First-principles data

Crystal; Symmetry; Theory; Oxygen p-band centre (occupied states only) [eV]
monoclinic Ba4Ni2O7; C2/m; DFT-r2SCAN; -2.07
orthorhombic Sr10Ni5O19; Immm; DFT-r2SCAN; -1.98